Calculations on Rb2SCl4IBr in I4mm with PBEsol yield a computed band gap E_g of 1.33 eV.
Calculations on WFe2Ni in P4/mmm (at 2.5 GPa) with PBEsol+SOC yield a density of states N(E) averaged over approximately E_F ± 0.2 eV of 0.716 states/eV per atom, a largest atomic spin magnetic moment of 1.121 μ_B and a largest magnitude of the atomic orbital moment μ_L of 0.041 μ_B.
With PET-OMat-S+D3(BJ) (machine-learned potential), we obtain for BaTiNb2O8 in P-3m1 (+3% [11-20] uniaxial strain) an energy difference ΔE with respect to the unstrained lattice of 3.922 meV atom⁻¹ and a stress along the uniaxial loading direction (positive for tension) of 2.467 GPa.
Calculations on Sc2RuPd in P4/mmm with HISS (remark: without LO-TO splitting) yield a highest Γ-point phonon frequency of 342 cm^-1.
Calculations on Ta3NbPt in Cm with r²SCAN yield a density of 15.88 g/cm3, an average nearest-neighbor distance ⟨d_NN⟩ of 2.812 Å, a unit-cell parameter a of 10.10 Å, a cell length b of 3.406 Å, a c of 7.111 Å and a lattice angle β of the conventional cell of 134.7 °.
Calculations on InSn2Te3 in C2/m with r²SCAN yield a unit-cell parameter a of 7.715 Å, a cell length b of 4.453 Å, a c of 11.01 Å, a density of 6.453 g/cm3, an average nearest-neighbor distance ⟨d_NN⟩ of 3.152 Å and an average distance from In to its 6 nearest neighbors of 3.153 Å.
With PBEsol, we obtain for SrAl2O4 in Fd-3m a static relative permittivity of 11.0.
Calculations on BaTa2Se6 in P-31m with SevenNet-l3i5 (machine-learned potential) yield a Voigt–Reuss–Hill shear modulus of 8.21 GPa, a Hill Young's modulus E_H of 22.76 GPa, an elastic tensor component C11 of 58.71 GPa, an elastic tensor component C12 of 37.50 GPa, an elastic tensor component C13 of 24.28 GPa and an elastic tensor component C33 of 33.25 GPa.
With EAM (force field), we obtain for MoCoNi2Al2 in I4/mmm a transverse wave speed c_T in a polycrystalline solid of 2.289 km s⁻¹ and a Debye temperature Θ_D from the average sound velocity of 319.3 K.
With LDA, we obtain for Ca2SnSe3 in P-3m1 a reciprocal of the direction-averaged inverse hole effective mass of 0.308 mₑ.
Calculations on CsCuSe in Cmcm with PBEsol yield a cell volume per atom of 39.8 Å3/atom.
With PBEsol, we obtain for WZr2S3Se3 in P3m1 (remark: doubtful: it includes the strain energy of another functional's geometry) a formation energy of -1.10 eV/atom.
With B1WC, we obtain for GeSi9 in I-4 a computed direct band gap of 1.956 eV.
Calculations on SnGe4Si in Imm2 (under 4.5 GPa pressure) with GW (G0W0 from r2SCAN) yield a computed band gap E_g of 0.77 eV.
Calculations on wurtz-kesterite Cu2ZnSiS4 (+1.2% equibiaxial strain in (100)) with PBEsol yield a static relative permittivity of 9.8.
With HISS, we obtain for Mg2Zn3CdSe4Te2 in Cm a cell volume per atom of 26.8 Å3/atom.